* reaction Ti(N(CH3)2)2Cl2* → Ti(CH3NCH2)(N(CH3)2)Cl2* + H* on Si-terminated C49-TiSi2(021) (axes a < c < b): RPBE//rev-vdW-DF2 (remark: this method puts whole depositions too far uphill) ΔE$_r$ (each adsorbed species calculated separately) 0.13 eV